Boltzmann transport with scattering in proportion to the density of states (r²SCAN's bands fitted to HSE06's, with spin-orbit coupling) gives KSn2SbSe6 [P-31m] (temperature: 600, bands: hse06, doping: 21) a Seebeck coefficient with 10²¹ electrons per cm³ at 600 K, with scattering in proportion to the density of states of -78 μV/K and a Seebeck coefficient with 10²¹ holes per cm³ at 600 K, with scattering in proportion to the density of states of 125 μV/K.